α-quartz SiO2 (space group P3221), Ge on Si's site next to Zr on Si's site, charge -1, spin 1/2, about C1 symmetry, nucleus: Zr with 5 O at 1.92 to 2.57 Å, part of the defect, 3.15 Å from the atom with the most spin by PBEsol on HSE06 geometries (remark: a lower, rearranged state exists; the isotropic part is numerically unsure by about 3 MHz; the isotropic part lacks core polarization) → isotropic ⁹¹Zr HFCC -5.39 MHz
baddeleyite (ZrO2), Si_{Zr}-Ti_{Zr}, charge +1, spin 1/2, about C1 symmetry, nucleus: Zr with 7 O at 2.04 to 2.28 Å, 2.18 Å from the atom with the most spin by DFT-HSE06 (remark: a lower, rearranged state exists; the isotropic part is numerically unsure by about 3 MHz; the isotropic part lacks core polarization) → isotropic ⁹¹Zr HFCC 5.79 MHz